Simulation summary

Q: What does anisotropic Eliashberg theory in PBEsol give for the radium gold hydride RaAuH2 (P4/mbm, no. 127)?
A: The Tc obtained by solving the anisotropic Eliashberg equations is 3.3 K.

Q: What does anisotropic Eliashberg theory in PBEsol give for Ba2Al2GeSi (Pmm2, no. 25)?
A: The Tc obtained by solving the anisotropic Eliashberg equations is 6.6 K.

Task: estimate the anisotropic Eliashberg theory in PBEsol result for the Sc-Nb-Ru compound ScNb3Ru4 (Im-3m, no. 229).
Answer: Tc obtained by solving the anisotropic Eliashberg equations 20.2 K

Task: estimate the anisotropic Eliashberg theory in PBEsol result for the Li-In compound Li3In (Fm-3m, no. 225).
Answer: Tc obtained by solving the anisotropic Eliashberg equations 1.1 K